Y<sub>3</sub>CBi(100) [P4/mbm, #127], 3.4 Å thick | r2SCAN | work function 2.7 eV
LaUAs2 [P4/mmm], (110) surface, 8.8 Å film | PBEsol | work function 3.4 eV
hexagonal ditungsten trinitride, 2D slab, N = 3 layers | r2SCAN+rVV10 | work function 7.2 eV
dibismuth tetroxide(001) [C2/c, #15], 11.9 Å thick | vdW-DF2 | work function 6.8 eV
TaRuRhGe(100) [I-4m2, #119], 4.0 Å thick | r2SCAN+D3(BJ) | work function 4.4 eV
MgCu4P2 [P42/mnm], (001) surface, 9.3 Å film | PBEsol | work function 4.8 eV
ordered WGe<sub>0.5</sub>Si<sub>1.5</sub>(010) [P2<sub>1</sub>/m, #11], 9.1 Å thick | r2SCAN | work function 4.4 eV
TaNi<sub>4</sub>Ga(100) [C2/m, #12], 4.2 Å thick | PBEsol | work function 4.7 eV
tricopper silicide(111) [Pm-3m, #221], 8.3 Å thick | PBEsol | work function 5.0 eV
BaIr<sub>4</sub>Si<sub>4</sub>(001) [I4/m, #87], 6.1 Å thick | LDA | work function 4.4 eV
CaZn4Al2 [I4/mmm], (101) surface, 4.1 Å film | r2SCAN+D3(BJ)-ATM | work function 4.5 eV
Ni3GeSi2, (001) film, about 8 Å thick ({101} on the underlying tetragonal axes), with Co for the outermost Ni | r2SCAN (remark: doubtful) | work function 4.4 eV
Hf<sub>3</sub>ZrC<sub>2</sub>N<sub>2</sub>(11-20) [R3m, #160], 4.8 Å thick | HISS | work function 3.2 eV
Hf<sub>2</sub>GaN(10-10) [P6<sub>3</sub>/mmc, #194], 13.8 Å thick | rev-vdW-DF2 | work function 4.1 eV
CrCo(001) [Pmma, #51], 12.9 Å thick | r2SCAN-L | work function 4.3 eV
Ti<sub>2</sub>InN MAX phase(11-20), 7.6 Å thick | r2SCAN+SOC | work function 3.5 eV
ordered RhAs<sub>0.5</sub>Sb<sub>0.5</sub>(001) [P2<sub>1</sub>/c, #14], 11.5 Å thick | r2SCAN+SOC | work function 4.8 eV
TiTaNbMo<sub>6</sub>(110) [Fmm2, #42], 8.6 Å thick | HSE06 | work function 4.1 eV
TaPt<sub>2</sub>(110) [Immm, #71], 11.4 Å thick | MVS | work function 4.8 eV
Ta<sub>2</sub>WMo<sub>8</sub>(001) [C2/m, #12], 20.5 Å thick | r2SCAN+SOC | work function 3.7 eV
HfZr<sub>2</sub>NbN<sub>4</sub>(110) [P4/mmm, #123], 6.7 Å thick | r2SCAN | work function 2.2 eV
Ti<sub>2</sub>Pd<sub>2</sub>InBi(110) [I-42d, #122], 6.6 Å thick | MS1 | work function 4.1 eV
Hf<sub>2</sub>TiC<sub>2</sub>(001) [C2/m, #12], 11.7 Å thick | vdW-DF3-opt1 | work function 3.1 eV
Sc<sub>3</sub>Ru<sub>2</sub>Co, film, in (110) orientation,, film thickness ~9 Å, {110}-oriented with respect to the parent cubic axes, Ni in place of the outermost Co | HSE06 | work function 4.0 eV